Computed values

Compound, System, Theory, Remark, Result
AlN (0001) face with adsorbed fluorine (F/top-layer Al atomic ratio = 0.75), "surface Al atom (bonded to 3 N; 2.1 Å below the adsorbate-free surface's top heavy atom) beside reacted GaMe3 (split into C2H6Ga (on Al and F) and CH3 (on Al)), coverage 1.00 per nm²", r2SCAN ΔSCF on r2SCAN+rVV10 geometries, "its lab check passed, but had no case like this; the slab has an unscreened polarization field; the slab's own field lowers the top's lines by roughly 0.55 eV against the substrate's; its calibration, in a metal, may not carry over; other products may be lower", "core-level Al 2p3/2 binding energy (from the vacuum level of the adsorbate-free surface, calibrated to one measured line) 80.68 eV"
clean Al(111), "surface Al atom (bonded to 8 Al, and to O of the adsorbate; 0.1 Å above the adsorbate-free surface's top heavy atom; one of 2 alike) beside the adsorbed product of the step H2O → OH* + H* (H2O dissociates at a bond to H), coverage 0.91 per nm²", PBEsol ΔSCF on r2SCAN+rVV10 geometries, "its lab check passed, but had no case like this; the product may have lower forms", "core-level Al 2p3/2 binding energy (from the Fermi level, calibrated to one measured line) 73.19 eV; core-level Al 2p3/2 binding-energy shift (relative to the substrate's own line) 0.55 eV"
clean α-Al2O3(0001) slab, "surface Al atom (bonded to 3 O, and to Cl of the adsorbate; 0.4 Å above the adsorbate-free surface's top heavy atom; Al-O 1.69 to 1.84 Å, Al-adsorbate Cl 2.28 Å; one of 2 alike) beside the adsorbed product of the step SiCl3* → SiCl2* + Cl* (earlier: Si2Cl6 dissociates at its bond to SiCl3; SiCl3 = trichlorosilyl), coverage 0.73 per nm²", PBEsol ΔSCF on r2SCAN+rVV10 geometries, "its lab check passed, but had no case like this; its calibration, in a metal, may not carry over; the product may have lower forms", "core-level Al 2p3/2 binding energy (from the vacuum level of the adsorbate-free surface, calibrated to one measured line) 79.36 eV"